First-principles data

* KNi2AlO6 [P-31m, #162]: r2SCAN+U magnetic moment 0.0 μB/atom
* Ba3Ir2O9 [R-3c, #167]: r2SCAN+rVV10 magnetic moment 0.0 μB/atom
* Fe2Co [P-3m1, #164]: r²SCAN magnetic moment 2.4 μB/atom
* TlInCl2 [Amm2, #38]: r2SCAN+rVV10 magnetic moment 0.0 μB/atom
* TaWB2 [P2_1/m, #11]: r²SCAN magnetic moment 0.0 μB/atom
* Cu3Ge2Nb2O12 [C2/m, #12]: r2SCAN+U magnetic moment 0.0 μB/atom
* NaInH4 [Cmcm, #63]: r²SCAN magnetic moment 0.0 μB/atom
* GaSe [C2/c]: r2SCAN+rVV10 magnetic moment 0.0 μB/atom
* LiAlB8 [Pmn2_1, #31]: r²SCAN magnetic moment 0.0 μB/atom
* Ti7B12Sb2 [P-6m2, #187]: r²SCAN magnetic moment 0.0 μB/atom
* HoNi4As2 [P4_2/mnm, #136]: r²SCAN (remark: 4f moments left out) magnetic moment 0.0 μB/atom
* Cd2TaN3 [Cmc21]: r²SCAN magnetic moment 0.0 μB/atom
* GaClF2 [P-1, #2]: HSE06+D3 magnetic moment 0.0 μB/atom
* CoS2 [P42/nmc]: r2SCAN+rVV10 magnetic moment 0.0 μB/atom; vs measured: CoS2 (pyrite, Pa-3): saturation moment per atom 0.28 μB
* Ta2Nb4AuBi [Cmcm]: r²SCAN magnetic moment 0.0 μB/atom
* CsYMgSe3 [Cmcm, #63]: r2SCAN+rVV10 magnetic moment 0.0 μB/atom
* Zr6Pd2Au [I4/mmm]: r²SCAN magnetic moment 0.0 μB/atom
* Ni2Ir11CdSn12Bi2 [P-3m1, #164]: r²SCAN magnetic moment 0.0 μB/atom
* BaSnN2 [R-3m, #166]: r2SCAN+rVV10 magnetic moment 0.0 μB/atom
* RbCdAs [P4/nmm, #129]: r²SCAN magnetic moment 0.0 μB/atom
* Cs5InTa6F36 [P1, #1]: r²SCAN magnetic moment 0.0 μB/atom
* B2 YIr [Pm-3m, #221]: r²SCAN (remark: the magnetic order is undecided) magnetic moment 0.0 μB/atom
* Sr2GaSbO6 [I4/m]: HSEsol magnetic moment 0.0 μB/atom
* ThHfSi2O8 [I-4m2, #119]: r²SCAN magnetic moment 0.0 μB/atom